| Compound | Symmetry | Case | Functional | Electronic DOS in a window of about ±0.2 eV centered on the Fermi energy [states/eV per atom] |
|---|---|---|---|---|
| Sc3SnO | P4/mbm | (100) surface, 12.3 Å film | optB88-vdW | 1.075 |